| Formula | Theory | Energy change from the start [eV] |
|---|---|---|
| Si: the Si(001) surface with 1 As, 1 P and 3 H added, structure 93a416 | PBEsol | -3.85 |